DFT results

Sc$_4$YS$_5$ (Immm) by r2SCAN -> 4d-projected electron count per Y site in the occupied bands 2.3, 3d-projected electron count per Sc site in the occupied bands 2.0, occupied Sc 3d band centre relative to E$_F$ -3.53 eV, 3p-projected electron count per S site in the occupied bands 4.7, occupied S 3p band centre relative to E$_F$ -5.65 eV
Ba$_5$GeSi$_2$ (I4/mcm) by r2SCAN -> 3p-projected electron count per Si site in the occupied bands 4.0, occupied Si 3p band centre relative to E$_F$ -1.58 eV
In$_3$Zn$_5$La$_2$ (Ibam) by r2SCAN -> 5d-projected electron count per La site in the occupied bands 2.5, occupied La 5d band centre relative to E$_F$ -1.89 eV, 4f-projected electron count per La site in the occupied bands 0.1, occupied La 4f band centre relative to E$_F$ -1.36 eV, 3d-projected electron count per Zn site in the occupied bands 10, occupied Zn 3d band centre relative to E$_F$ -7.46 eV
Sr3PdGa10O20 (C2/m) by r2SCAN -> 4d-projected electron count per Pd site in the occupied bands 7.9, occupied Pd 4d band centre relative to the VBM -3.40 eV, 4s-projected electron count per Ga site in the occupied bands 0.5, occupied Ga 4s band centre relative to the VBM -5.80 eV, 4p-projected electron count per Ga site in the occupied bands 0.8, occupied Ga 4p band centre relative to the VBM -3.55 eV
MgInGa (F-43m) by r2SCAN -> 5s-projected electron count per In site in the occupied bands 1.1, occupied In 5s band centre relative to E$_F$ -6.15 eV, 5p-projected electron count per In site in the occupied bands 2.2, occupied In 5p band centre relative to E$_F$ -3.59 eV, 4s-projected electron count per Ga site in the occupied bands 1.2, occupied Ga 4s band centre relative to E$_F$ -7.07 eV
WV$_4$Nb (F-43m) by r2SCAN -> 4d-projected electron count per Nb site in the occupied bands 4.2, occupied Nb 4d band centre relative to E$_F$ -1.78 eV, 3d-projected electron count per V site in the occupied bands 4.0, occupied V 3d band centre relative to E$_F$ -1.43 eV, 5d-projected electron count per W site in the occupied bands 4.9, occupied W 5d band centre relative to E$_F$ -1.86 eV
SnMgAg$_2$Se$_4$ (I-4) by r2SCAN+rVV10 -> 4d-projected electron count per Ag site in the occupied bands 9.9, occupied Ag 4d band centre relative to the VBM -3.13 eV, 5s-projected electron count per Sn site in the occupied bands 1.3, occupied Sn 5s band centre relative to the VBM -8.28 eV, 5p-projected electron count per Sn site in the occupied bands 2.0, 4p-projected electron count per Se site in the occupied bands 4.9
GaSc$_4$C$_2$Sb (P-6m2) by r2SCAN -> 3d-projected electron count per Sc site in the occupied bands 1.7, 4s-projected electron count per Ga site in the occupied bands 1.4, occupied Ga 4s band centre relative to E$_F$ -5.41 eV, 4p-projected electron count per Ga site in the occupied bands 2.3, occupied Ga 4p band centre relative to E$_F$ -1.48 eV, 2p-projected electron count per C site in the occupied bands 3.5